orthorhombic Al₄As₄InSb (Imm2)
functional: LDA
a-axis lattice constant: 4.114 angstrom
b-axis length: 4.114 angstrom
cell length c: 29.09 angstrom

trigonal AlGe₂SbTe₅ (P3m1), neutral Te_Al center, simulation box of 36 atoms
functional: rev-vdW-DF2
average nearest-neighbor outward relaxation at the defect site: 0.201 angstrom
maximum atomic displacement in the host lattice: 0.298 angstrom

Al5Sb3PAs (P1)
functional: PBE
mean nearest-neighbour (NN) distance of antimony for a coordination number of 4: 2.681 angstrom

orthorhombic ordered Hf₀.₅Ti₀.₅Ge (Amm2), (010) face, 5.7-Å-thick slab
functional: AM05
DOS near E_F (about ±0.2 eV): 0.851 states/eV per atom

Ba2ZrTiO6 (Fm-3m), neutral Ba vacancy, 40-atom cell
functional: r2SCAN+rVV10
remark: doubtful: the moment doesn't fit the electron count, so bands are partly filled on this k-mesh
total spin magnetic moment of the cell: 0.700 μ_B
largest single-site spin moment (m_max): 0.036 μ_B

AlSb (F-43m), P substituting for Sb, 1 in 16
functional: PBEsol
substitution energy E_sub: -0.60 eV

orthorhombic Ag₂PdSn (Pmmn), (100) face, 7.0-Å-thick slab
functional: LDA
average distance from each atom to its closest neighbor: 2.741 angstrom
geometric slab thickness excluding atomic radii: 4.805 angstrom
shortest nearest-neighbor distance: 2.674 angstrom

tetragonal ordered Ge₀.₇₅Si₀.₂₅ (P4̄m2), In_Si center, 1 of 8 replaced
functional: optB88-vdW
remark: doubtful: it includes the strain energy of another functional's geometry
substitution energy E_sub: 0.53 eV

galena (PbS) (Fm3̄m), (001) face, 12.0-Å-thick slab
functional: HSE06
calculated minimum direct band gap: 1.923 eV
measured: bulk PbS (rocksalt, Fm-3m): smallest direct gap = 0.41 eV (300 K, direct)

rhombohedral ordered PbS₀.₅Se₀.₅ (R3̄m)
functional: optB88-vdW
formation energy: -0.67 eV per atom

defect chalcopyrite Ga₂S₄Zn, Sb_Zn center, 1 of 5 replaced
functional: PBEsol+D3
total spin magnetic moment of the cell: 1 μ_B
largest single-site spin moment (m_max): 0.503 μ_B

MgCu2-type BaRh₂, neutral Cᵢ center, Ba-rich case, periodic cell with 24 atoms
functional: r²SCAN
remark: doubtful
defect formation enthalpy ΔH_f: -1.33 eV